When Hf on Si's site next to interstitial H in alpha-quartz SiO2 in P3221 (charge 0, spin 1/2, about C1 symmetry, nucleus: O with 1 Si at 1.60 Å and 1 Hf at 1.93 Å, 2.43 Å from the atom with the most spin) is calculated with DD-PBE0 on HSE06 geometries (remark: this charge is never the stable one), the isotropic ¹⁷O hyperfine coupling a is -11.0 MHz, the axial ¹⁷O hyperfine coupling b (A∥ = a + 2b) is -6.81 MHz, the quadrupole coupling eQVzz/h of ¹⁷O is -2.91 MHz and the net spin on the atom (in its Voronoi cell) is 0.035 electrons.